Computed values

## tetragonal CrHf2Ge2 (P4/mbm, No. 127)
DFT (r2SCAN) results
formation energy: -0.51 eV/atom

## monoclinic SnInMg (P2/m, No. 10)
DFT (r2SCAN) results
formation energy: -0.03 eV/atom

## triclinic C22H18Cr2HgO10 (P-1, No. 2)
r2SCAN+rVV10 results
formation energy: -0.37 eV/atom

## rhombohedral NpPt3Rb2O12 (R-3m, No. 166)
DFT (r2SCAN) results
formation energy: -1.30 eV/atom